Simulation summary

Task: estimate the HSE06 hybrid DFT result for a neutral Ga-on-Cr antisite in magnesium chromium gallium sulfide (MgCrGaS4) [Imma] (28-atom cell).
Answer: calculated largest spacing between adjacent energy levels near the Fermi level 2.058 eV, calculated gap between the highest occupied and lowest unoccupied levels 2.058 eV, total magnetization of the cell 9 Bohr magnetons and largest on-site spin moment 2.973 Bohr magnetons

Q: What does MS-PBEl give for the (001) surface plane of hafnium gold sulfide (Hf4AuS8) [F-43m] (15.6 Å film) (remark: doubtful: it includes the strain energy of another functional's geometry)?
A: The surface energy γ is 0.29 J m-2.

Q: What does DFT (PBEsol) give for a neutral O interstitial in MgPbSn4Se6 [P2/m] (24-atom cell, from the pure elements)?
A: The formation energy E_f is -0.99 eV.

Q: What does HSE06 hybrid DFT give for a Cd-for-Mg substitution in Mg-Nb-Ga compound MgNbGa2 [P4/mmm] (1 in 8)?
A: The mean density of states in a window of roughly ±0.4 eV centred on EF is 0.385 states/eV per atom.